DFT results

Calculations on the zirconium niobium gallium nitride Zr₃NbGa₂N₂ (space group P3m1) with DFT (PBEsol) yield an E_form of -1.2 eV atom⁻¹.